First-principles data

CH3C(C)CH on the (110) surface of molybdenum | rev-vdW-DF2 | shortest bond from adsorbate C to surface Mo 2.04 Å | longest C-C bond length within the adsorbate 1.51 Å | longest C-H bond length within the adsorbate 1.11 Å